ordered ReSnS3.5Se0.5 in P3m1
functional: r²SCAN+rVV10
E_f: -0.39 eV/atom

ordered HgSi0.25Ge0.75 in R3m
functional: PET-OMat-S (machine-learned potential)
E_f: 0.27 eV/atom

LiCu8 in I4/mmm
functional: r²SCAN+SOC
E_f: 0.00 eV/atom

ordered Pd2AgZn0.5Cd0.5 in P4/mmm
functional: hybrid DFT (HSE06)
E_f: -0.41 eV/atom

Zr4GaSiC2 in P-6m2
functional: r²SCAN-L
E_f: -0.82 eV/atom

Ru3RhCo6 in P3m1
functional: DFT (r2SCAN)
remark: doubtful: it includes the strain energy of another functional's geometry
E_f: 0.15 eV/atom

Pd2Cu7Sn3 in P3m1
functional: DFT-PBEsol
E_f: -0.12 eV/atom

NiRuAl3 in Cmcm
functional: PET-OMat-S (machine-learned potential)
E_f: -0.55 eV/atom

HfTiNbPb in P4mm
functional: N12
E_f: -0.07 eV/atom

Hf2Pd3Ag in P4mm
functional: DFT (LDA)
remark: doubtful: it includes the strain energy of another functional's geometry
E_f: -0.70 eV/atom

ordered SrSn0.5Ge0.5O3 in C2/m
functional: DFT-PBEsol
E_f: -2.35 eV/atom

MgCd3Zn2O6 in Cm
functional: DFT-PBEsol
E_f: -1.44 eV/atom

Sn2ReS3Se3 in Cm
functional: r²SCAN+rVV10
E_f: -0.22 eV/atom

NbRh in P2/m
functional: RPA@r²SCAN
E_f: -0.42 eV/atom

IrRhNi4Al6 in I4mm
functional: DFT (LDA)
remark: doubtful: it includes the strain energy of another functional's geometry
E_f: -0.80 eV/atom

Fe3PtNi4 in Pmmm
functional: AM05
remark: doubtful: it includes the strain energy of another functional's geometry
E_f: -0.05 eV/atom

D022 NbAl3
functional: DFT (r2SCAN)
E_f: -0.49 eV/atom

In2BiTe in R-3m
functional: r²SCAN+D4
E_f: -0.18 eV/atom

RbPbBi in P63mc
functional: rSCAN
remark: doubtful: it includes the strain energy of another functional's geometry
E_f: -0.36 eV/atom

ordered CsBaAs0.5Sb0.5 in P4mm
functional: DFT (LDA)
E_f: -0.78 eV/atom

TiMo3N4 in P2/m
functional: PET-MAD-S 1.6 (machine-learned potential)
E_f: -0.84 eV/atom

AlTa2W8 in C2/m
functional: PET-MAD-S 1.6 (machine-learned potential)
E_f: -0.01 eV/atom

Ag2ScAlS2Te2 in C2
functional: PET-MAD-S 1.6 (machine-learned potential)
E_f: -0.85 eV/atom

Tl5Sn3 in P4/mmm
functional: hybrid DFT (HSE06)
remark: doubtful: it relaxed to a cell whose proportions differ from the given one's by over 8%
E_f: 0.08 eV/atom